compound & symmetry & case & method & remark & specific surface energy [J m⁻²] \\
\hline
(111) BrN$_{47}$W$_{24}$ surface & P1 & - & r²SCAN & perhaps lowered by a distortion & 1.4 \\
(10$\bar{1}$) Co$_{2}$Nb$_{2}$NiSi$_{3}$Ti surface & P2$_{1}$/c & spin-restricted & r²SCAN & - & 2.8 \\
Mn2FeGe & F-43m & (331) surface & r²SCAN & - & 1.7 \\
Zn4PoSe3 & I-42m & (102) surface & r²SCAN & - & 0.3 \\
(100) AcAs$_{2}$Ni$_{2}$ surface & Pnma & spin-restricted & GGA-PBEsol & - & 1.2 \\
(111) CuNi$_{2}$SiZn$_{2}$ surface & P4/mmm & spin-restricted & r²SCAN & - & 1.5 \\
(10$\bar{1}$) Ca$_{2}$NaTe$_{4}$Y surface & P2/m & - & r2SCAN+rVV10 & may be polar & 0.6 \\
NbPt3 & I4/mmm & (112) surface & r²SCAN & - & 2.0 \\
(105) Ge$_{2}$Rh$_{2}$Sm surface & I4/mmm & - & r²SCAN & - & 1.4 \\
(30$\bar{3}$1) PtTa$_{4}$Zn$_{2}$ surface & P6/mmm & - & r²SCAN & - & 2.4 \\
Rb2Zn3Se4 & Ibam & (001) surface & r²SCAN & may be polar & 0.9 \\
(01$\bar{1}$8) Mg$_{2}$O$_{5}$Sc$_{2}$ surface & R$\bar{3}$m & - & r2SCAN+rVV10 & - & 1.7 \\